Computed values

crystal  case  method  remark  result
diamond (C)  Be-H pair (Be(C)–H(i)), defect charge -1, Cs point symmetry  RPBE at r2SCAN's lattice  -  d(H–C) at the defect 1.164 Å; d(Be–H) at the defect 1.219 Å
a-Si:H (10% H, H12Si108 cell)  one Ne atom, at the diffusion bottleneck of one model cell, within a ring of 16 silicon atoms, centred 1.38 Å from the nearest atom of the undistorted glass, with a closest contact of 2.00 Å between Ne and H  r2SCAN+rVV10  a learned potential made the glass  hop distance over the barrier 5.7 Å; largest net atomic displacement in the glass network on barrier crossing 0.1 Å; barrier height of that single hop above the higher of its two minima, at coarser numerical settings 0.92 eV; saddle-point energy of that single hop relative to its lower-energy endpoint (lower-precision settings) 0.98 eV
titanium solute at the Σ7 CSL symmetric tilt boundary (321)[-111] in fcc copper  solute replacing Cu at 1.8 Å from the GB plane, coverage of 1 atom per 0.96 nm²  r2SCAN  this method missed its lab check  ΔE_seg (bulk Cu substitutional reference, negative = exothermic segregation) -0.40 eV
the Σ19 (532)[-111] symmetric tilt grain boundary in fcc Ir  -  PBEsol + Landauer transport  the same calculation in r2SCAN missed its lab check  specific resistance 0.621 fΩ m²; mean electron reflection probability 55.6 %; Landauer conductance per unit area 0.8948 ×10¹⁵ S/m²
amorphous Al2O3 layer contacted on both sides by Pt(111)  Pt atom (bonded to 1 Al at 2.45 Å and 9 Pt at 2.68 to 2.97 Å; in the electrode's outer plane) in a stack  PBEsol ΔSCF on r2SCAN geometries  atoms' shifts narrowly missed their lab check; one small model of the interface  ΔBE (Pt 4f, vs. electrode-interior mean) 0.02 eV; platinum 4f binding energy shift excluding final-state screening, measured from the average line inside the electrode -0.33 eV; screening part of the Pt 4f XPS chemical shift, measured from the mean peak position inside the electrode 0.35 eV
Ga(OH)2(H2O)-PH2 + H2O2 reaction in water (Ga–P bond oxidation, cluster model of GaP)  3 extra explicit H2O, [etchant] = 1 M, multistep oxidation pathway  PBE0-D3(BJ)/SMD//B3LYP-D4  this method missed its lab check; in ωB97M-V/SMD it lies below a neighboring minimum, so is no barrier from that side; includes the metal's uptake of water; the metal may hold too few waters  free energy of the third transition state (Ga-P bond breaking) with respect to the isolated reactants at 25 °C -306.3 kJ mol⁻¹
gas-phase reaction As(NMe2)2 → As(NMe2) + NMe2  -  ωB97M(2)//PBE0-D3(BJ)  not checked against measurements; a ground state's spin is unsure  bond dissociation enthalpy, ΔH_298 237.7 kJ mol⁻¹
a-In-Ga-O (cation ratio In:Ga = 2:1)  In atom (bonded to 5 O at 2.03 to 2.39 Å), defect-free quenched configuration #1  LAK on r2SCAN geometries  such values missed their lab check, which had only other elements; a learned potential made the glass  indium-115 quadrupolar coupling C_Q -191 MHz
amorphous InGaZnO_x (In/Ga/Zn molar ratio 5/1/6)  H atom (neighbours Ga at 1.58 Å (which has 3 O); nearest O at 2.71 and 2.82 Å) at an O vacancy holding two H (charge +1; as one H on metal and a hydroxyl; the missing O was bonded to 2 In and 1 Ga; nearest metals Ga at 1.9 Å, In at 2.4 Å, In at 2.5 Å, Zn at 3.2 Å and Zn at 3.7 Å)  LAK on r2SCAN geometries  not checked against measurements; a learned potential made the glass; this form is never the stable one in HSE06  A_iso(¹H) 36.8 MHz; ¹H hyperfine coupling tensor principal component (smallest in magnitude) 31.4 MHz; A_mid(¹H) (hyperfine principal value of intermediate magnitude) 32.4 MHz; principal value of A(¹H) with the largest magnitude 46.6 MHz
interstitial H in non-crystalline Ga-Zn oxide of metal ratio Ga:Zn = 1:5  N = 150 atoms, sample 6, EF − E_CBM = 0, with respect to ½H2  HSE06  a learned potential made the glass; the activation energy is too high, to judge by measurements  formation energy of the most stable site plus percolation barrier for migration, charge +1 0.46 eV
bare Ru(0001)  surface Ru atom (bonded to 9 Ru, and to C of the adsorbate; 0.1 Å above the adsorbate-free surface's top heavy atom; one of 3 alike) beside intact adsorbed CF, coverage 0.99 per nm²  r2SCAN ΔSCF on r2SCAN+rVV10 geometries  its lab check passed, but had no case like this  Ru 3d5/2 binding energy (referenced to the Fermi level, calibrated to one measured line) 279.73 eV; Ru 3d5/2 relative binding energy (substrate line set to zero) -0.26 eV; initial-state part of BE(Ru 3d5/2) − BE(substrate Ru 3d5/2) -0.24 eV; final-state (screening) contribution to the Ru 3d5/2 binding energy shift from the substrate line -0.02 eV
Si(100)-(2×1), with one OH and one H on each dimer, and every OH on the same side of the row  band of the C-H stretch of CH2 bonded to C and N (the lower in wavenumber of 2 such; one mode per cell) at the reacting site after the step O-H* + Hf(NEtMe)4 → O-Hf(NEtMe)3* + HNEtMe, 1.2 nm² cell  r2SCAN+rVV10  the product may have lower forms  ⟨d⟩ of the stretching bonds 1.103 Å; axial component of the bond's Cartesian interatomic force constant 26.9 eV/Å²
amorphous InGaZnO_x (In/Ga/Zn molar ratio 3/1/2)  Ga atom (bonded to 4 O; 3.79 Å from the defect) at interstitial H (charge -1; as H on metal; nearest metals Zn at 1.7 Å, Zn at 1.7 Å, In at 3.0 Å, In at 3.2 Å and Ga at 3.3 Å)  LAK on r2SCAN geometries  such values missed their lab check; a learned potential made the glass; the structure isn't a minimum in HSE06; usually not the lowest form at this charge; includes a lasting rearrangement of the glass  gallium-71 quadrupolar coupling C_Q -13.3 MHz
low-density a-InGaZnO4 (ρ = 4.75 g/cm³)  O atom (bonded to 1 In, 1 Ga and 1 Zn at 1.80 to 2.07 Å), defect-free quenched configuration #3  HSE06 on r2SCAN geometries  such values missed their lab check; a learned potential made the glass  ¹⁷O quadrupole coupling constant (C_Q) 5.98 MHz
clean C54-TiSi2(001)  surface Si atom (bonded to 2 Si and 3 Ti, and to Pt of the adsorbate; 0.2 Å above the adsorbate-free surface's top heavy atom; one of 2 alike) beside intact adsorbed Pt(MeCp)Me3, surface concentration Γ = 0.64 nm⁻²  r2SCAN+rVV10  the thin slab distorts; the surface is metastable, as it has a lower form; partly dissociated, with a bond stretched by over 18%; at best metastable, as a reacted form is lower  shortest Si–Si bond length 2.53 Å; Si-Si bond length (max) 2.59 Å; length of the shortest silicon–titanium bond 2.63 Å; largest bond length d(Si–Ti) 2.87 Å; silicon–platinum bond distance to the adsorbate 2.41 Å
Si(001)/SiO2/HfO2 stack  Si dangling bond (backed by two Si and one O) with P in place of the Si (charge 0; 0.5 Å into the Si from the Si/SiO2 interface at the channel's upper face; nearest its centre are P at 0.0 Å, O at 1.7 Å and Si at 2.3 Å) in a stack  PBEsol on HSE06 geometries  atoms' shifts narrowly missed their lab check; one small model of the interface  initial-state ΔBE(Si 2p) due to the defect (avg. of 3 atoms, 3.7 Å from defect center) 0.00 eV; defect-induced initial-state O 1s core-level shift for one atom 3.7 Å from the defect center -0.01 eV; initial-state ΔBE(Si 2p) due to the defect (avg. of 2 atoms, 3.8 Å from defect center) 0.01 eV; defect-induced initial-state Si 2p core-level shift for one atom 3.9 Å from the defect center 0.04 eV; defect-induced initial-state O 1s core-level shift for one atom 3.9 Å from the defect center -0.01 eV; defect-induced initial-state Si 2p core-level shift for one atom 4.0 Å from the defect center -0.04 eV
gaseous ZnF  name: zinc monofluoride  ωB97M-V without VV10//ωB97X-D3(BJ)  not checked against measurements  mean static electronic polarisability 4.81 Å³
the reaction CH3OH* → CH3* + OH* on Mo(110) precovered with 6.2 Br per nm²  1.12 nm² cell  harmonic transition-state theory on optB88-vdW//rev-vdW-DF2  the same calculation in rev-vdW-DF2 missed its lab check on clean surfaces' barriers; a structure isn't fully relaxed  log10 kf(200 °C) in s⁻¹ 0.2; log10 kf(300 °C) in s⁻¹ 2.6; log10 kf(400 °C) in s⁻¹ 4.2; log10 of the site-normalized backward rate constant in s⁻¹ at unit coverages, 300 °C -9.8; log10 γ (reaction probability per gas-phase collision with the surface, no blocking by the layer, 300 °C) -6.7
isolated C⁰–Hf⁰ atom pair  lowest state found, E(AB) − E(A) − E(B)  scalar-relativistic MP2  not checked against measurements; lacks spin-orbit coupling, which matters here; less sure, as one determinant describes the pair poorly  interaction energy at a separation of 1.1 Å 20.80 eV
β-Si3N4(0001) with 6.0 NH2 and 6.0 NH per nm²  reaction N-H* + SiMe3(NHSiMe3) → N-SiMe2(NHSiMe3)* + CH4 (first ligand exchange), 1.50 nm² cell  HSE06-D3(BJ)//r2SCAN+rVV10 with a CCSD(T) cluster correction  not checked against measurements  adsorption energy E_ads of the reactant (negative = exothermic) -0.68 eV; reaction energy after byproduct desorption, relative to the separated reactants -1.47 eV; reaction energy from isolated reactants to adsorbed products (before desorption) -1.66 eV; ΔE_des (gaseous product) 0.19 eV
AlN  O-H pair (O(N)–H(i)), charge 0, Cs symmetry, local vibrational mode: the 3rd highest of 3  r2SCAN  -  change in harmonic wavenumber upon deuteration at the defect's H site -337.3 cm-1; harmonic frequency ratio r = ω(H)/ω(D) for deuterium substitution of the defect's hydrogen 1.353
CsCl-type CaPd  at the r2SCAN equilibrium geometry  r2SCAN  -  Fermi velocity averaged over the Fermi surface 8.09 ×10⁵ m/s
gaseous ZrCp2Me  name: bis(cyclopentadienyl)(methyl)zirconium  ωB97M-V//ωB97X-D3(BJ)  -  Zr 4d weight in the hole orbital created by vertical ionization 76 %; C 2p weight in the hole orbital created by vertical ionization 11 %; Zr 5s weight in the hole orbital created by vertical ionization 10 %; rms radius of the hole orbital for vertical ionization 1.7 Å
5-layer stack of WS2 in AbA CaC BcB CbC BaB stacking  stacking listed bottom to top, anions in uppercase  HSE06 on r2SCAN+rVV10 geometries  not checked against measurements  difference in mean electrostatic potential at the atomic sites (layer 2 minus layer 1, counted from the bottom) 54.8 mV; difference in mean electrostatic potential at the atomic sites (layer 3 minus layer 2, counted from the bottom) 49.3 mV; difference in mean electrostatic potential at the atomic sites (layer 4 minus layer 3, counted from the bottom) -0.2 mV; difference in mean electrostatic potential at the atomic sites (layer 5 minus layer 4, counted from the bottom) -54.2 mV